Within PBEsol, Nb4Si3 [I4/mmm] is found to have a density of states within about 0.4 eV of the Fermi energy of 0.529 states/eV per atom.
The neutral gallium vacancy (VGa) (site 1 of 3) in Ga$_{4}$Ni$_{3}$RuY$_{2}$ [P-4m2] (simulation box of 30 atoms) was studied in PBEsol, where its density of states within about 0.4 eV of the Fermi energy equals 0.633 states/eV per atom.
Within PBEsol+D3(BJ), Au$_{3}$In$_{3}$S$_{3}$SeTe$_{2}$ [Cm] is found to have a density of states within about 0.4 eV of the Fermi energy of 0.310 states/eV per atom.
Within HSE06, a substitutional hafnium impurity at the molybdenum site (HfMo) in CGaMo$_{2}$ MAX phase (1-in-16 replacement) is found to have a density of states within about 0.4 eV of the Fermi energy of 0.448 states/eV per atom.
Within v2-sregTM, RuAuZn2 [P4/mmm] is found to have a density of states within about 0.4 eV of the Fermi energy of 0.400 states/eV per atom.
A substitutional zirconium impurity at the titanium site (ZrTi) in Al$_{6}$TiW [C2/m] (1-in-6 replacement) was studied in vdW-DF-cx, where its density of states within about 0.4 eV of the Fermi energy equals 0.310 states/eV per atom.
Co$_{2}$NiSi$_{5}$Ti [P3m1] was studied in rev-vdW-DF2, where its density of states within about 0.4 eV of the Fermi energy equals 0.426 states/eV per atom.
CoFe$_{3}$Nb$_{2}$ [R-3m] was studied in vdW-DF2, where its density of states within about 0.4 eV of the Fermi energy equals 1.295 states/eV per atom, its near-E$_{F}$ spin polarization equals -0.74 % and its highest spin moment of any atom equals 1.163 Bohr magnetons.
The neutral selenium vacancy (VSe) (site 2 of 3) in S$_{7}$Se$_{3}$Sn$_{4}$Ta [P3m1] (simulation box of 45 atoms) was studied in HSE06+D3(BJ), where its density of states within about 0.4 eV of the Fermi energy equals 0.142 states/eV per atom.
Within PBEsol, CuOS$_{2}$Sr$_{2}$ [Immm] is found to have a density of states within about 0.4 eV of the Fermi energy of 0.207 states/eV per atom.
Within HSE06, a substitutional magnesium impurity at the bismuth site (MgBi) in AsBiZr$_{2}$ [P6$_{3}$/mmc] (1-in-8 replacement) is found to have a density of states within about 0.4 eV of the Fermi energy of 0.341 states/eV per atom.
Ag$_{7}$In$_{2}$Sn [Cm] was studied in PBEsol, where its density of states within about 0.4 eV of the Fermi energy equals 0.288 states/eV per atom and its largest normal-mode wavenumber at the simulation cell's Brillouin-zone center equals 150.9 1/cm.
Au$_{12}$Cr$_{2}$Mo [I4/m] was studied in r2SCAN, where its density of states within about 0.4 eV of the Fermi energy equals 0.514 states/eV per atom, its near-E$_{F}$ spin polarization equals 43.89 %, its highest spin moment of any atom equals 3.879 Bohr magnetons and its energy of mixing ΔE$_{mix}$ (reference states: CrAu$_{4}$ and MoAu$_{4}$, both in space group I4/m) equals -27.94 meV per atom.
Within PBEsol, W substituting for Ta in TaZn3 [P4/mmm] (1 in 8) is found to have a density of states within about 0.4 eV of the Fermi energy of 0.296 states/eV per atom.
Within r2SCAN, a substitutional manganese impurity at the germanium site (MnGe) in Fe$_{3}$Ge [Pm-3m] (1-in-8 replacement) (remark: doubtful: the run may have ended in a false, metastable or unconverged electronic or spin state) is found to have a density of states within about 0.4 eV of the Fermi energy of 0.495 states/eV per atom, a near-E$_{F}$ spin polarization of -15.22 %, a total magnetic moment per cell of 65.95 Bohr magnetons and a highest spin moment of any atom of 3.630 Bohr magnetons.
Ca$_{3}$Zn$_{4}$ [Immm] was studied in LDA (VWN), where its density of states within about 0.4 eV of the Fermi energy equals 0.701 states/eV per atom.
Bi$_{2}$PtSe [R-3m] was studied in HSE06, where its density of states within about 0.4 eV of the Fermi energy equals 0.418 states/eV per atom.
Ba$_{2}$Ga$_{4}$Pd$_{3}$Sn [C222] was studied in r²SCAN+SOC, where its density of states within about 0.4 eV of the Fermi energy equals 0.518 states/eV per atom.
A neutral ruthenium-on-aluminum antisite defect (RuAl) (8-fold site) in Al$_{3}$Fe$_{2}$Ru [P4/mmm] (simulation box of 24 atoms) was studied in TPSS, where its density of states within about 0.4 eV of the Fermi energy equals 0.829 states/eV per atom, its near-E$_{F}$ spin polarization equals -40.96 %, its total magnetic moment per cell equals 15.02 Bohr magnetons and its highest spin moment of any atom equals 1.812 Bohr magnetons.
Zn substituting for Ag in AgAuTe [C2/m] (1 in 8) was studied in HSE06, where its density of states within about 0.4 eV of the Fermi energy equals 0.077 states/eV per atom.
HfSnS3Te [P3m1] was studied in HSE06+D3(BJ) (remark: doubtful), where its density of states within about 0.4 eV of the Fermi energy equals 0.164 states/eV per atom.
A neutral Y vacancy in YPdAuAg [I-4m2] (32-atom cell) was studied in r²SCAN+SOC, where its density of states within about 0.4 eV of the Fermi energy equals 0.408 states/eV per atom.
Within PBEsol, PdPt$_{2}$Ta$_{3}$ [P4/mmm] is found to have a density of states within about 0.4 eV of the Fermi energy of 0.614 states/eV per atom, a Voigt–Reuss–Hill shear modulus of 116.7 GPa, a Young's modulus (Voigt–Reuss–Hill average) of 304.0 GPa, an elastic tensor component C$_{11}$ of 475.6 GPa, an elastic tensor component C$_{12}$ of 105.8 GPa and an elastic tensor component C$_{13}$ of 181.1 GPa.
A substitutional cadmium impurity at the magnesium site (CdMg) in As$_{2}$LaMgNi$_{2}$ [C2/m] (1-in-4 replacement) was studied in LDA, where its density of states within about 0.4 eV of the Fermi energy equals 0.498 states/eV per atom.